{"formula": "In-Ga-Zn oxide (amorphous, 3:2:1 metal atomic ratio)", "case": "O atom (bonded to 3 In and 1 Zn; 2.66 Å from the defect) at an O vacancy holding one H (charge +1; as H on metal; the missing O was bonded to 1 Ga and 3 Zn; nearest metals Ga at 1.8 Å, Zn at 2.1 Å, Zn at 2.4 Å, Zn at 2.5 Å and In at 3.2 Å)", "xc": "r²SCAN", "remark": "such values missed their lab check; a learned potential made the glass", "¹⁷O C_Q [MHz]": -2.94, "ηQ": 0.46}
{"formula": "bare W(110) surface", "case": "band of the Mo-C stretch of C bonded to Mo and O (mixed with the skeletal bend at C bonded to Mo and O; 2 modes per cell) at the reacting site after the step Mo(CO)6 → Mo(CO)5* + CO*, 1.1 nm² cell", "xc": "rev-vdW-DF2", "remark": "such values missed their lab check in r2SCAN+rVV10; the product may have lower forms", "harmonic vibrational frequency (intensity-weighted average) [cm⁻¹]": 414}
{"formula": "metastable Al-terminated θ-CuAl₂(001)/Ta-terminated WC-type TaN(0001) coincidence interface with Si substituting for Al", "case": "substituting on the most open Al site, one solute atom per 1.08 nm², matched at 3:15 surface cells, rotated by 15°, TaN strained by 0.1% and -3.7%", "xc": "r²SCAN", "remark": "not checked against measurements; an idealized interface, with no sites tried inside the TaN; the clean interface may be only metastable", "ΔE_seg from a substitutional site in bulk CuAl₂ (negative = attractive) [eV]": -0.12}
{"formula": "ZnInGaO4", "sg": "R3m", "case": "Fe on In's site, ordered model, charge +2, 3 unpaired electrons, no free-carrier scattering, 1e20 defects/cm³", "xc": "PBEsol (partly with r2SCAN force constants) + T-matrix and Boltzmann transport", "remark": "the same calculation in r2SCAN missed its lab check on dopants that give free carriers; leaves out scattering by the defect's spin or reorientation; the change in the bonds probably reaches beyond the atoms calculated; the real, disordered material conducts heat much less well", "mode-averaged phonon scattering rate at 3 THz due solely to defect-induced mass disorder [ns⁻¹]": 10}
{"formula": "rutile TiO₂", "sg": "P4₂/mnm, #136", "case": "Tc_Ti, charge -1, spin 1, about D2h symmetry, nucleus: Ti with 6 O at 1.92 to 1.98 Å, 3.6 Å from the atom with the most spin, mean of 4 alike", "xc": "PBEsol on HSE06 geometries", "site spin magnetisation (Voronoi-cell integration) [electrons]": 0.012}
{"formula": "gaseous BCl2(acac)", "case": "name: (acetylacetonato)dichloroborane", "xc": "binary-encounter-Bethe (BEB) theory on G0W0 levels//ωB97X-D3(BJ)", "remark": "this method missed its lab check", "total electron ionization (EI) cross-section maximum [Å²]": 23.6}
{"formula": "gas-phase silylation reaction Mo(CH₂CHCH₂)₄ + Si₂H₆ → Mo(CH₂CHCH₂)₃(SiH₃) + SiH₃CH₂CHCH₂", "xc": "transition-state theory with Eckart tunneling on ωB97M-V//ωB97X-D3(BJ)", "remark": "not checked against measurements; part of the path wasn't followed, so the barrier may be higher", "log10 k at 100 °C (high-pressure limit, k in cm³ molecule⁻¹ s⁻¹)": -41.6, "log10 k at 200 °C (high-pressure limit, k in cm³ molecule⁻¹ s⁻¹)": -35.9, "log10 k at 300 °C (high-pressure limit, k in cm³ molecule⁻¹ s⁻¹)": -32.3, "log10 k at 400 °C (high-pressure limit, k in cm³ molecule⁻¹ s⁻¹)": -29.6}
{"formula": "m-HfO₂", "case": "Ba_Hf–V_O center, charge -3, spin 1/2, on the O site with 3 Hf at a mean 2.08 Å, about C1 symmetry, nucleus: O with 4 Hf at 2.13 to 2.23 Å, 5.32 Å from the atom with the most spin", "xc": "HSE06", "¹⁷O hyperfine coupling (Axx + Ayy + Azz)/3 [MHz]": -8.53, "anisotropic ¹⁷O hyperfine coupling constant b (A∥ = a + 2b) [MHz]": -0.79, "¹⁷O NQCC [MHz]": -1.09, "quadrupolar asymmetry parameter ηQ": 0.54, "site spin magnetisation (Voronoi-cell integration) [electrons]": 0.004, "Ns↑ − Ns↓ in the atom's PAW sphere [electrons]": 0.001}
{"formula": "MoOF₄* + Zn* → MoOF₃* + ZnF* on Mo(110) predosed to 14.3 Zn per nm²", "case": "1.12 nm² cell", "xc": "optB88-vdW//rev-vdW-DF2", "remark": "the same calculation in rev-vdW-DF2 missed its lab check on clean surfaces' barriers; the barrier may be too low, as DFT didn't follow the whole path; DFT didn't follow the whole path", "activation barrier from reactants adsorbed at infinite separation [eV]": 0.06}
{"formula": "interstitially incorporated Mg in H-containing amorphous SiOCN (11% H)", "case": "mean over cells' lowest sites", "xc": "DD-PBE0 on r2SCAN geometries", "remark": "not checked against measurements; the glass is a bond-switching model", "charge-state transition level (0/2+) referenced to the VBM [eV]": 3.60}
{"formula": "α-quartz SiO₂(101̄0) with a vicinal silanol density of 7.6 nm⁻²", "case": "band of the O-H stretch of weakly hydrogen-bonded OH bonded to Si (3 modes per cell) at the reacting site before the step O-H* + HfCl4 → O-HfCl3* + HCl, 1.3 nm² cell", "xc": "PBEsol", "remark": "not checked against measurements; rough, from few k-points", "sum of the two in-plane components of the infrared intensity per cell [km/mol]": 2200}
{"formula": "Si", "sg": "Fd3̄m, #227", "case": "Zr on Si's site at the perfect screw dislocation, Burgers vector 1/2⟨110⟩, line along ⟨110⟩, core structure: glide set, reconstructed with a double period, one defect per 15.4 Å of line", "xc": "dielectric-dependent r2SCAN hybrid on r2SCAN geometries", "remark": "the same calculation in r2SCAN missed its lab check", "Eb to the dislocation (q = 0, Eb > 0 attractive) [eV]": 1.92}
{"formula": "In-Ga-Zn oxide (amorphous, 2:3:1 metal atomic ratio)", "case": "Ga atom (bonded to 5 O; 3.94 Å from the defect) at an O vacancy (charge +2; the missing O was bonded to 2 In, 1 Ga and 1 Zn; nearest metals In at 2.0 Å, Zn at 2.0 Å, In at 2.4 Å, Ga at 2.6 Å and Ga at 3.6 Å)", "xc": "HSE06 on r2SCAN geometries", "remark": "such values missed their lab check; a learned potential made the glass", "⁷¹Ga NMR quadrupolar coupling parameter C_Q [MHz]": -21.0}
{"formula": "the reaction CH3OH* → CH2OH* + H* on Rh(111) precovered with 11.9 O per nm²", "case": "1.01 nm² cell", "xc": "RPBE//rev-vdW-DF2", "remark": "not checked against measurements; the layer rearranges into a higher form than its reference, and a lower one may exist", "ΔE of reaction with adsorbates at infinite separation [eV]": 0.94}
{"formula": "isolated slab with 5 metal-atom layers built from bulk antipolar Pbca ZrO₂ in the (211) orientation", "case": "indexed on a 10.1 × 5.3 × 5.1 Å cell, with 4 × (O replaced by 2 F) on each face per 91 Å² cell", "xc": "PBEsol on r2SCAN+rVV10 geometries", "remark": "not checked against measurements", "γ_surf (mean of both faces, relative to the crystal and free HF and H2O at 0 K) [J m⁻²]": -0.2, "formation energy relative to bulk monoclinic P21/c and gas-phase HF and H₂O at 0 K [meV per cation]": -13.6, "energy of the uncleaved crystal above the bulk monoclinic phase (space group P21/c) [meV per cation]": 41.0, "reaction energy ΔEr of the pristine film with HF, releasing H₂O, per O replaced by 2 F (negative if favourable) [eV]": -1.968, "absolute vacuum-level difference between the two surfaces [eV]": 0.00}
{"formula": "single Mn atom adsorbed on monolayer MoSe₂", "xc": "PBEsol", "remark": "the same calculation in r2SCAN+rVV10 missed its lab check on metal adatoms; a closer site of lower spin may have been missed", "adatom adsorption energy, E_ads = E(slab+atom) − E(slab) − E(atom) [eV]": -1.099}